DFT results

According to r2SCAN+rVV10, one S atom on free-standing pristine monolayer 1H-MoS2 (at the transition state for passing through) (remark: bonds of the sheet break open; the guest pulls one of the sheet's atoms from its place; changing places with one of the sheet's atoms may be far easier) has a deformation energy E_def of the sheet of 7.85 eV and a net spin magnetisation of 0.00 μB.
At the r2SCAN+rVV10 level, one Sr atom on unsupported monolayer hexagonal BN containing a Stone-Wales defect (transition state for permeation through the layer) (remark: the atom heals the defect) shows a sheet deformation energy of 6.83 eV.
According to r2SCAN+rVV10, Nb single atom + V_S(top) in free-standing 1T-TiS₂ monolayer (transition state for permeation through the layer) has a sheet deformation energy of 4.33 eV.